First-principles data

HSE gives NaAgPbSnCl6 (R3) a direction-averaged hole mass m$_h$ (harmonic mean) of 1.220 mₑ and a ΔE$_{mix}$ vs. R3 Na$_2$PbSnCl$_6$ and R3 Ag$_2$PbSnCl$_6$ of 3.363 meV atom⁻¹.
LDA gives Na$_2$PbHgCl$_6$ (R3, no. 146) a direction-averaged hole mass m$_h$ (harmonic mean) of 1.408 mₑ.
GGA-PBEsol gives K$_3$PS$_4$ (I-43m, no. 217) a direction-averaged hole mass m$_h$ (harmonic mean) of 1.361 mₑ, an elastic stiffness constant C$_{11}$ of 42.50 GPa, an elastic stiffness constant C$_{12}$ of 6.22 GPa and an elastic stiffness constant C$_{44}$ of -4.86 GPa.
r2SCAN+rVV10 gives ordered InTe$_{0.25}$Se$_{0.5}$S$_{0.25}$ (Cm, no. 8) a direction-averaged hole mass m$_h$ (harmonic mean) of 0.268 mₑ.
GGA-PBEsol predicts that RbBeP (P6$_3$/mmc, no. 194) has a direction-averaged hole mass m$_h$ (harmonic mean) of 0.403 mₑ, a VRH shear modulus G of 34.67 GPa, an E$_{VRH}$ of 83.26 GPa, an elastic stiffness constant C$_{11}$ of 124.9 GPa and an elastic stiffness constant C$_{12}$ of 29.24 GPa.
GGA-PBEsol gives Ba$_4$PbO$_5$ (I4, no. 79) (remark: doubtful) a direction-averaged hole mass m$_h$ (harmonic mean) of 1.204 mₑ.
GLLB-SC gives MgCd2S3 (P3m1) (+1.2% biaxial strain in the (0001) plane) a direction-averaged hole mass m$_h$ (harmonic mean) of 0.500 mₑ.
WC predicts that calcite-type MgCO$_3$ (+1.5% (0001) biaxial strain) has a direction-averaged hole mass m$_h$ (harmonic mean) of 3.123 mₑ, an elastic strain energy of 3.544 meV atom⁻¹ and an average in-plane normal stress (+ tensile, − compressive) of 3.963 GPa.
r2SCAN+SOC predicts that KBaBiI$_6$ (P312, no. 149) (remark: doubtful) has a direction-averaged hole mass m$_h$ (harmonic mean) of 2.218 mₑ.
r²SCAN predicts that CdHgZnS$_3$ (Pmm2, no. 25) has a direction-averaged hole mass m$_h$ (harmonic mean) of 0.303 mₑ.
MS2 predicts that RbAuSe (Cmcm) (on the lattice of CsAuSe) has a direction-averaged hole mass m$_h$ (harmonic mean) of 0.990 mₑ.
LMBJ predicts that SnPbSi$_2$O$_8$ (Cmmm, no. 65) has a direction-averaged hole mass m$_h$ (harmonic mean) of 1.797 mₑ.
GGA-PBEsol predicts that SrSnSe$_2$ (Cm, no. 8) (remark: doubtful: the gap is so narrow that the bands may be inverted) has a direction-averaged hole mass m$_h$ (harmonic mean) of 0.114 mₑ.
vdW-DF-cx predicts that SrCaNI (P-3m1, no. 164) (remark: doubtful) has a direction-averaged hole mass m$_h$ (harmonic mean) of 4.103 mₑ.
WC predicts that Na$_3$TaSe$_4$ (I-42m, no. 121) (remark: doubtful) has a direction-averaged hole mass m$_h$ (harmonic mean) of 3.395 mₑ.
GGA-PBEsol gives La$_6$N$_2$O$_2$Se$_3$S (Cm, no. 8) (remark: doubtful) a direction-averaged hole mass m$_h$ (harmonic mean) of 1.380 mₑ.
TASK predicts that ordered Mg$_{0.5}$Zn$_{0.5}$PtO$_3$ (R3, no. 146) has a direction-averaged hole mass m$_h$ (harmonic mean) of 1.777 mₑ.
SOGGA gives KNaZn2Sb2 (P-3m1) a direction-averaged hole mass m$_h$ (harmonic mean) of 0.114 mₑ, a VRH shear modulus G of 20.47 GPa, an E$_{VRH}$ of 49.23 GPa, an elastic stiffness constant C$_{11}$ of 102.3 GPa and an elastic stiffness constant C$_{12}$ of 31.32 GPa.
GGA-PBEsol predicts that Al4SiGe3P4 (Cm) has a direction-averaged hole mass m$_h$ (harmonic mean) of 0.208 mₑ, a VRH shear modulus G of 46.69 GPa, an E$_{VRH}$ of 117.6 GPa, a highest Γ-point phonon frequency of the simulation cell of 434.1 cm⁻¹, a ΔE$_{mix}$ vs. R3m AlSiP and R3m AlGeP of 8.398 meV atom⁻¹ and a Hill-averaged Poisson ratio of 0.259.
r2SCAN+D3(BJ)-ATM gives HfSi2C3 (P3m1) a direction-averaged hole mass m$_h$ (harmonic mean) of 2.215 mₑ.
LDA predicts that Bi3AlS6 (R3m) has a direction-averaged hole mass m$_h$ (harmonic mean) of 1.098 mₑ.
GGA-PBEsol predicts that CaZn7S5Se3 (P3m1) has a direction-averaged hole mass m$_h$ (harmonic mean) of 0.395 mₑ.
TASK gives La$_5$AgS$_8$ (F-43m, no. 216) a direction-averaged hole mass m$_h$ (harmonic mean) of 2.432 mₑ.
GGA-PBEsol predicts that CsRb2K2H5 (C2/m) (remark: doubtful) has a direction-averaged hole mass m$_h$ (harmonic mean) of 0.828 mₑ.